Li4MgZn3As4 [#215] was studied in PBEsol+D3(BJ) (remark: doubtful: it includes the strain energy of another functional's geometry), where its mixing enthalpy with respect to F-43m LiMgAs and F-43m LiZnAs equals 14.74 meV per atom.